Simulation summary

compound  system  functional  remark  initial-state O 1s binding-energy shift (relative to its element's mean in the defect-free film) [eV]  initial-state O 1s binding-energy shift (relative to the same atom without the defect) [eV]
amorphous InGaZnO4  O atom (bonded to 1 In, 1 Ga and 1 Zn; to 2 In, 1 Ga and 1 Zn without the defect; 3.00 Å from the defect) at an O vacancy (charge +2; the missing O was bonded to 3 In and 1 Ga; nearest metals In at 2.2 Å, Ga at 2.2 Å, In at 2.4 Å, In at 2.9 Å and Zn at 3.5 Å)  r2SCAN  not checked against measurements; a learned potential made the glass; without the cell's charged background, about 0.2 eV higher per unit of positive charge; with the core hole its sign may differ  0.28  -0.02